Computed values

HSE06 run on RhIrSe₃ [R3c, no. 161] finished: calculated direct band gap = 0.94 eV
HSE06 run on Cs₄Pt₃S₅ [R-3, no. 148] finished: calculated direct band gap = 2.74 eV
HSE06 run on TlYTe₂ [R-3m, no. 166] finished: calculated direct band gap = 2.00 eV, calculated electronic band gap Eg with SOC included = 1.02 eV
HSE06 run on Cu₂HfTe₃ [C2/m, no. 12] finished: calculated direct band gap = 0.72 eV
r2SCAN run on MgZnAl₄S₈ [F-43m, no. 216] finished: calculated direct band gap = 2.99 eV
HSE06 run on ZnAs2 [C2/c] finished: calculated direct band gap = 0.42 eV [expt.: ZnAs2 (P21/c): band gap 0.9 eV (298 K)]
HSE06 run on CuGaGe₂P₄ [P-42m, no. 111] finished: calculated direct band gap = 0.93 eV
HSE06 run on Gd₈W₇Mo₅O₄₈ [P1, no. 1] finished: calculated direct band gap = 5.73 eV
HSE06+D3 run on GeSe3 [Pbcm] finished: calculated direct band gap = 1.43 eV, calculated electronic band gap Eg with SOC included = 1.36 eV, theoretical density = 4.82 g cm⁻³, signed distance to the hull of all other phases (positive above) = 101 meV per atom [expt.: GeSe3 (amorphous): optical gap 2.04 eV (film, evaporated, as-deposited, Tauc plot); GeSe3 (amorphous): density 4.355 g/cm³ (293 K)]
PBE0 run on AcZrNbO₆ [P2₁/c, no. 14] finished: calculated direct band gap = 6.32 eV, theoretical density = 6.42 g cm⁻³
HSE06 run on Gd₂AlSbO₇ [Imma, no. 74] finished: calculated direct band gap = 4.55 eV, calculated electronic band gap Eg with SOC included = 4.34 eV
HSEsol run on Ga₂AlAs₃ [C2, no. 5] finished: calculated direct band gap = 1.92 eV, theoretical density = 4.84 g cm⁻³
HSE06 run on KYHf₂N₄ [R-3m, no. 166] finished: calculated direct band gap = 3.04 eV
r²SCAN+rVV10 run on SeO₂ (selenium(IV) oxide) [P2₁2₁2₁, no. 19] finished: calculated direct band gap = 3.54 eV
HSE06 run on Cs₂Sn₅Si₃B₁₆N₁₆F₂₄ [P1, no. 1] finished: calculated direct band gap = 4.86 eV, theoretical density = 2.80 g cm⁻³
HSE06 run on MgGa₂SiAs₄ [I-42m, no. 121] finished: calculated direct band gap = 1.61 eV